{"formula": "SiCl₃–ScSi(010) adsorption system (scandium/silicon surface termination, Miller indices in the c < a < b setting)", "xc": "RPBE//rev-vdW-DF2", "remark": "the same calculation in rev-vdW-DF2 missed its lab check; the program warned about an electronic state; some starts fell apart, so it may be short-lived", "formation energy (against HCl(g), SiH4(g) and H2(g)) [eV]": -3.55}
{"formula": "reaction 3/2 [RhCl3]2(g) + 17/6 Si3H8(g) → Rh3Si4(s) + 9/2 SiCl2(g) + 34/3 H2(g)", "xc": "ωB97M(2) with measured sublimation enthalpies and rev-vdW-DF2's formation energy of the solid", "remark": "the same calculation in ωB97M-V missed its lab check", "reaction enthalpy at 298 K [eV]": -13.54}
{"formula": "a-SiO₂ (4.1 OH/nm²)", "case": "reaction O-[C5H13O2Si]* + HfI4 → O-HfI3* + [C5H13O2Si]I at a full inhibitor layer of trimethoxy(propyl)silane (bound by Si(nPr)(OMe)3 + H* → SiC5H13O2* + CH4O; 2.8 per nm²), less one molecule per cell,, 1.45 nm² supercell, gas pressure 10 Pa", "xc": "transition-state theory on ωB97M-V//r2SCAN+rVV10", "remark": "not checked against measurements; one patch of a glass that a learned potential made; the slab has a lower form; with estimated vibrations", "log10 of the rate constant of the reaction from the adsorbed state in s⁻¹ (250 °C)": -8.0}
{"formula": "TaPd2", "sg": "Immm", "case": "r2SCAN structure, axes a < b < c", "xc": "r2SCAN+SOC", "ballistic conductance per area (across the (111) plane) [×10¹⁵ S/m²]": 0.870}
{"formula": "hydrogenated amorphous carbon (a-C:H) with 36% H (modelled as C96H54)", "case": "one HCl molecule, at one cell's bottleneck, in a ring of 17 C atoms, centred 1.51 Å from the nearest atom of the undisturbed glass, closest contact H to C 1.92 Å, at the transition state", "xc": "r2SCAN+rVV10", "remark": "the glass is a bond-switching model; for the intact gas, which may also react with the glass", "Bader charge of the molecule [e]": -0.05, "bond length in the molecule [Å]": 1.312, "largest displacement of an atom of the glass [Å]": 0.75, "strain energy of the glass [eV]": 1.21}
{"formula": "aqueous cleavage of the Ge-Ge bond of GeH3-GeH3 (a cluster model of germanium) by HF2⁻", "case": "extra explicit H2O: 3, etchant: 1 mol/L, pathway: direct, no adduct", "xc": "ωB97M-V/C-PCM//B3LYP-D4", "remark": "this method missed its lab check; the change with temperature is unreliable; rough, as its top isn't a saddle; ωB97M-V's barriers for Ge and SiGe are far above those from measured etch rates", "log10 of the Eyring rate per bond in s⁻¹ (80 °C, 1 mol/L of etchant)": -10.1}
{"formula": "gaseous BHEt2", "case": "name: diethylborane", "xc": "ωB97M-V//ωB97X-D3(BJ)", "change in the cation's energy on relaxing from the neutral's geometry [eV]": -0.81}
{"formula": "gallium zinc oxide (amorphous, 5 Ga per 1 Zn)", "case": "Zn atom (bonded to 4 O; to 5 O without the defect; 2.36 Å from the defect) at an O vacancy (charge +2; the missing O was bonded to 3 Ga and 1 Zn; nearest metals Ga at 1.9 Å, Zn at 2.4 Å, Ga at 2.4 Å, Ga at 2.5 Å and Ga at 3.2 Å)", "xc": "LAK on r2SCAN geometries", "remark": "such values missed their lab check; a learned potential made the glass", "quadrupole coupling C_Q of ⁶⁷Zn [MHz]": -27.3}
{"formula": "unimolecular decomposition of the free PO₂Br cation to O + POBr⁺", "xc": "ωB97M-V//ωB97X-D3(BJ)", "remark": "not checked against measurements", "dissociation energy at 0 K [eV]": 3.73}
{"formula": "interstitial molecular N₂ in amorphous In-Ga-Zn-O with In:Ga:Zn of 2:1:3", "case": "charge 0, as an N2 molecule, with N bonded to no metal, and N bonded to Zn at 2.48 Å", "xc": "DFT (r2SCAN)", "remark": "a learned potential made the glass", "N-N bond length [Å]": 1.098, "highest harmonic wavenumber of the defect's atoms, with the host held [cm-1]": 2337, "mean Bader charge of that N [e]": -0.07}
{"formula": "gas-phase dissociative ionization e⁻ + GeH2(tBu) → GeH2 + tBu⁺ + 2 e⁻", "xc": "PBE0-D3(BJ)//ωB97X-D3(BJ)", "remark": "not checked against measurements", "thermochemical threshold energy at 0 K [eV]": 8.53}
{"formula": "fluorinated α-Al2O3(0001), with 10.2 F per nm²", "case": "ligand transfer F* + AlCl(CH3)2 → CH3* + AlFCl(CH3), which hands CH3 to a top Al atom (originally bonded to 2 O and 2 F), 1.37 nm² cell", "xc": "transition-state theory on rev-vdW-DF2//r2SCAN+rVV10", "remark": "r2SCAN+rVV10 missed its lab check on barriers; a higher saddle may lie on the way; the products lie above the transition state; the starting site has a lower form", "log10 of the rate constant of crossing the barrier in s⁻¹ (from the adsorbed state, 150 °C)": 4.3, "log10 of the rate constant of crossing the barrier in s⁻¹ (from the adsorbed state, 250 °C)": 5.9, "log10 of the rate constant of crossing the barrier in s⁻¹ (from the adsorbed state, 350 °C)": 6.9}
{"formula": "homogeneous gas reaction Zn(CH₃)₂ + OH → Zn(CH₂)(CH₃) + H₂O (abstraction route)", "xc": "PW6B95-D3(BJ)//ωB97X-D3(BJ)", "remark": "the same calculation in ωB97M-V missed its lab check on activation energies", "activation enthalpy at 298 K (from separated reactants, doublet path) [kJ/mol]": -19.0}
{"formula": "MoOCl₂ adspecies on the Si termination of Mo₅Si₃(110)", "xc": "rev-vdW-DF2", "remark": "this method missed its lab check", "adsorption energy (negative if bound) [eV]": -4.05, "formation energy (against Mo(s), HCl(g), H2O(g) and H2(g)) [eV]": -2.98}
{"formula": "gas-phase dissociation ZnEt(NiPr2)⁺ → ZnEt + NiPr2⁺ (rearranged)", "xc": "ωB97M-V//ωB97X-D3(BJ)", "remark": "not checked against measurements", "dissociation energy at 0 K [eV]": 1.16}
{"formula": "gas-phase dissociation Ti(NMe2)2(OH)⁻ → Ti(NMe2)2 + OH⁻", "xc": "ωB97M-V//ωB97X-D3(BJ)", "remark": "not checked against measurements; a ground state's spin is unsure; spin-contaminated", "dissociation energy at 0 K [eV]": 3.59}
{"formula": "an isolated pair of neutral Ca and Xe atoms", "case": "lowest electronic state found, head-on collision, by centre-of-mass energy", "xc": "scalar-relativistic r2SCAN", "remark": "not checked against measurements", "distance of closest approach (at 1 eV) [Å]": 2.682, "distance of closest approach (at 3 eV) [Å]": 2.299, "distance of closest approach (at 10 eV) [Å]": 1.913, "distance of closest approach (at 30 eV) [Å]": 1.564, "distance of closest approach (at 100 eV) [Å]": 1.187, "distance of closest approach (at 300 eV) [Å]": 0.881}
{"formula": "aqueous-phase Ge-H cleavage reaction between HF and the Ge(SiH₃)₂(OH)-H cluster representing SiGe", "case": "3 additional explicit water molecules, 1 M etchant, direct pathway without an adduct, not the lowest path found", "xc": "ωB97M-V/SMD//B3LYP-D4", "remark": "this method missed its lab check; ωB97M-V's barriers for Ge and SiGe are far above those from measured etch rates", "Gibbs energy barrier at 25 °C (largest rise from the reactants or any minimum reached first) [kJ/mol]": 127.0}
{"formula": "wz-GaN:Mg,Ge with 12.5% Mg and 12.5% Ge as percentages of all cation sites", "case": "no applied stress, one SQS realization with cell contents Ga₃₆Mg₆Ge₆N₄₈", "xc": "r2SCAN+rVV10", "mean Born effective charge of N (perpendicular to c) [e]": -2.60, "mean Born effective charge of N (along c) [e]": -2.72}
{"formula": "Au", "sg": "Fm-3m", "case": "Pb on Au's site at the intrinsic stacking fault on (111)", "xc": "PBEsol on rescaled r2SCAN geometries (VASP)", "remark": "not checked against measurements", "segregation energy (on the site nearest the fault plane, negative if bound) [eV]": -0.132}
{"formula": "gas-phase dissociative ionization e⁻ + MoCl5(NHtBu) → MoCl5⁺ + NHtBu + 2 e⁻", "xc": "PBE0-D3(BJ)//ωB97X-D3(BJ)", "remark": "not checked against measurements; the neutral has a lower form", "thermochemical threshold energy at 0 K [eV]": 10.52}
{"formula": "bare Pt(111) surface", "case": "one impact of a neutral 4 eV Xe atom, approach at 45° from perpendicular, extrapolated incoming path passing two first-layer Pt atoms at 1.40 and 1.12 Å, target temperature 0 K, depth increasing inward from the highest host atom", "xc": "r2SCAN molecular dynamics", "remark": "one trajectory, not a mean", "kinetic energy of the projectile (at 160.8 fs) [eV]": 1.96, "kinetic energy of the projectile (at 172.8 fs) [eV]": 1.90, "kinetic energy of the projectile (at 244.8 fs) [eV]": 2.47, "kinetic energy of the projectile (at 316.8 fs) [eV]": 2.54, "kinetic energy of the projectile (at 352.8 fs) [eV]": 2.51, "kinetic energy of the projectile (at 424.8 fs) [eV]": 2.45}
{"formula": "Ta₃Bi₂S₆", "sg": "P6₃/mcm, no. 193", "case": "geometry optimized at the r²SCAN level", "xc": "HSE06 + Boltzmann transport with a constant mean free path", "remark": "the same calculation in r2SCAN missed its lab check", "ordinary weak-field Hall coefficient at 295 K (negative if electron-like) (field along a) [×10⁻¹⁰ m³/C]": 9.41, "ordinary weak-field Hall coefficient at 295 K (negative if electron-like) (field along c) [×10⁻¹⁰ m³/C]": 26.9, "ordinary weak-field Hall coefficient at 295 K (negative if electron-like) (averaged over directions) [×10⁻¹⁰ m³/C]": 15.2}
{"formula": "Hf₀.₂₅Zr₀.₇₅O₂:Y (Pca2₁, 12.5% cation-site substitution, 3.12% of O sites vacant for charge balance)", "case": "cell and ions relaxed to zero stress, single Zr₂₁Hf₇Y₄O₆₂ SQS cell, single-domain state, 1 along the long axis, 3 along P measured from the fluorite phase", "xc": "hybrid DFT (HSE06)", "remark": "not checked against measurements; a more distorted form of the stress-free polar phase is lower", "piezoelectric constant d33 [pm/V]": -1.1, "piezoelectric constant d31 [pm/V]": 0.3, "piezoelectric constant d32 [pm/V]": -2.1, "piezoelectric constant d15 [pm/V]": 1.9, "piezoelectric constant d24 [pm/V]": 10.6, "piezoelectric constant d33,f of a clamped film (along c) [pm/V]": -1.78}